When triclinic HfSnGeSiO₈ [#2] is calculated with DFT-PBE (remark: doubtful: it includes the strain energy of another functional's geometry), the energy of mixing from Sn2GeSiO8 and Hf2GeSiO8 in the C2/m structure is 9.269 meV/atom.